Simulation summary

HSE06@PBE run on GeSi3O8 (P2/m), -2.4% uniaxial strain along [100], other dimensions held finished: theoretical band gap = 6.25 eV
HSE06@PBE run on moissanite-6H (SiC) finished: theoretical band gap = 2.97 eV; vs measured: band gap = 3.05 eV (6H)